Simulation summary

- gas-phase protolysis Cu(P(CH3)3)(acac) + CH3OH → Cu(P(CH3)3)(CH3O) + Hacac, Hacac: acetylacetone (enol), acac: acetylacetonate: r2SCAN-D4//ωB97X-D3(BJ) (remark: the same calculation in ωB97M-V missed its lab check on transition metals' reaction enthalpies) ΔH of reaction at 298 K 79.9 kJ mol⁻¹
- gas-phase ligand exchange between SnCl4 and GeH4 to form SnHCl3 and GeH3Cl: PW6B95-D3(BJ)//ωB97X-D3(BJ) (remark: not checked against measurements) ΔH of reaction at 298 K 2.9 kJ mol⁻¹